Simulation summary

KNaO (Cmmm) | r2SCAN+D3(BJ) (remark: doubtful: it includes the strain energy of another functional's geometry) | enthalpy of mixing ΔH_mix from the P42/mnm end members K₂O and Na₂O 15.98 meV atom⁻¹